GFN1-xTB (tight binding) predicts that Ga4AlP4As (space group I-4m2) has a V/N of 22.5 Å3/atom.

r2SCAN predicts that Au₄Zn₃ (space group I4/mmm) has a DOS near E_F (about ±0.2 eV) of 0.279 states/eV per atom.

DD-r2SCANH gives PbCaO2 (space group Pnma) (at 8 GPa) a calculated E_g of 3.46 eV.

LDA predicts that Hf₂SnS₄Se₂ (space group Cm) (remark: doubtful) has an electron band mass of 0.67 m_e.

r2SCAN predicts that ZnCd5Se6 (space group P31m) has a V/N of 27.7 Å3/atom.

r2SCAN gives MgAl2GeO6 (space group R3) (remark: without LO-TO splitting) a top zone-centre optical mode of 741 cm⁻¹.

HSE06 gives BaNi₂Ge₂O₇ (space group I4/mmm) (remark: not the ground state) a polycrystalline shear modulus in the Voigt-Reuss-Hill approximation of 96.89 GPa, a polycrystalline Young's modulus (Hill) of 248.0 GPa, an elastic constant C11 of 308.8 GPa, an elastic constant C12 of 117.2 GPa, an elastic constant C13 of 123.9 GPa and an elastic constant C33 of 346.2 GPa.

HSEsol predicts that TaVSn₂ (space group Imm2) has a calculated E_g of 0.00 eV.

PET-OMAD-S (machine-learned potential) gives Ag₃PO₄ (space group P3̄m1) (uniaxial [112̄0] strain of +0.5%) a lowest optical-branch frequency at the BZ center (negative for an imaginary mode) of 48.68 cm⁻¹.

optB88-vdW gives V₂Fe (space group P3̄m1) a V/N of 12.1 Å3/atom.

LDA gives TiMoPtAl (space group Pmmm) (remark: doubtful: it includes the strain energy of another functional's geometry) a ΔE_f of -0.65 eV per atom.

PBEsol+DMFT predicts that Ti2Pt2S3Se5 (space group Pm) (+2.25% uniaxial strain along [001]) has a largest persistent d-electron local moment in the paramagnet of 0.057 μB and a largest instantaneous d-shell magnetic moment of 1.455 μB.